| Crystal | Space group | Theory | Result | experiment |
|---|---|---|---|---|
| CuOSY | R-3m, no. 166 | DFT-r2SCAN | density 5.412 g/cm^3; average nearest-neighbor distance 2.310 angstrom; cell parameter a 3.797 angstrom; c 29.57 angstrom; mean distance between the copper site and the 7 closest atoms 2.495 angstrom | - |
| Co2Fe3Pt | Cmmm, no. 65 | DFT-PBEsol | density 11.34 g/cm^3; average nearest-neighbor distance 2.494 angstrom; cell parameter a 3.645 angstrom; unit-cell parameter b 10.83 angstrom; c 3.565 angstrom; mean distance between the cobalt site and the 12 closest atoms 2.539 angstrom | - |
| CdMgS3Zn | P1, no. 1 | DFT-PBEsol | density 3.748 g/cm^3; average nearest-neighbor distance 2.376 angstrom; cell parameter a 6.846 angstrom; unit-cell parameter b 6.859 angstrom; c 6.874 angstrom; mean distance between the sulfur site and the 4 closest atoms 2.430 angstrom | - |
| GdOSbTa | P4/nmm, no. 129 | DFT-PBEsol | density 10.23 g/cm^3; average nearest-neighbor distance 2.552 angstrom; cell parameter a 3.987 angstrom; c 9.724 angstrom; mean distance between the gadolinium site and the 4 closest atoms 2.277 angstrom | - |
| As2S3SeSr | P1, no. 1 | DFT-r2SCAN | density 3.518 g/cm^3; average nearest-neighbor distance 2.349 angstrom; cell parameter a 5.730 angstrom; unit-cell parameter b 5.959 angstrom; c 6.223 angstrom; mean S NN distance 2.214 angstrom | - |
| O6Sc2SnSr | R3, no. 146 | DFT-r2SCAN | density 5.048 g/cm^3; average nearest-neighbor distance 2.092 angstrom; cell parameter a 5.526 angstrom; c 14.64 angstrom; mean distance between the strontium site and the 6 closest atoms 2.555 angstrom | - |
| BCo2GeY | I4mm, no. 107 | DFT-r2SCAN | density 7.158 g/cm^3; average nearest-neighbor distance 2.259 angstrom; cell parameter a 3.716 angstrom; c 9.751 angstrom; mean distance between the yttrium site and the 12 closest atoms 2.919 angstrom | - |
| As4Ca3P2Sr3 | P-62m, no. 189 | DFT-r2SCAN | density 3.697 g/cm^3; average nearest-neighbor distance 2.739 angstrom; cell parameter a 7.983 angstrom; c 6.060 angstrom; average bond length from Ca to its 6 closest atoms 3.052 angstrom; average bond length from Sr to its 6 closest atoms 3.112 angstrom | - |
| tantalum phosphide | R3m, no. 160 | DFT-r2SCAN | density 11.04 g/cm^3; average nearest-neighbor distance 2.524 angstrom; cell parameter a 3.362 angstrom; c 19.54 angstrom; mean distance between the tantalum site and the 6 closest atoms 2.534 angstrom | TaP (I41md): density = 11.1 g/cm³ (given as specific gravity) |
| Fe4BiAs | Imma | DFT-r2SCAN | density 8.725 g/cm^3; average nearest-neighbor distance 2.517 angstrom; cell parameter a 5.608 angstrom; unit-cell parameter b 5.617 angstrom; c 12.26 angstrom; mean distance between the bismuth site and the 9 closest atoms 2.817 angstrom | - |
| Ge2NbSi6Ta2W | I4mm, no. 107 | DFT-r2SCAN | density 8.994 g/cm^3; average nearest-neighbor distance 2.671 angstrom; cell parameter a 4.644 angstrom; c 16.31 angstrom; average bond length from W to its 10 closest atoms 2.698 angstrom; average bond length from Nb to its 10 closest atoms 2.696 angstrom | - |
| CFNaO3Sr | P-6m2, no. 187 | DFT-r2SCAN | density 2.920 g/cm^3; average nearest-neighbor distance 1.809 angstrom; cell parameter a 5.196 angstrom; c 4.613 angstrom; mean distance between the sodium site and the 9 closest atoms 2.911 angstrom | - |
| Ni3PdSi8 | Pm-3m | DFT-r2SCAN | density 5.088 g/cm^3; average nearest-neighbor distance 2.361 angstrom; cell parameter a 5.491 angstrom; average bond length from Ni to its 8 closest atoms 2.352 angstrom; average bond length from Pd to its 8 closest atoms 2.457 angstrom | - |
| Ga2STe2 | I41md | DFT-HSE06 | density 4.098 g/cm^3; average nearest-neighbor distance 2.400 angstrom; cell parameter a 7.453 angstrom; c 12.45 angstrom; d_avg (Ga site to first-shell neighbours) 2.246 angstrom | - |
| Cu3Te2 | P-3m1, no. 164 | DFT-r2SCAN | density 7.581 g/cm^3; average nearest-neighbor distance 2.618 angstrom; cell parameter a 3.986 angstrom; c 7.096 angstrom; d_avg (Cu site to first-shell neighbours) 2.678 angstrom | - |
| MgS7SeZn7 | P3m1, no. 156 | DFT-r2SCAN | density 4.014 g/cm^3; average nearest-neighbor distance 2.350 angstrom; cell parameter a 3.851 angstrom; c 25.30 angstrom; mean distance between the magnesium site and the 4 closest atoms 2.466 angstrom | - |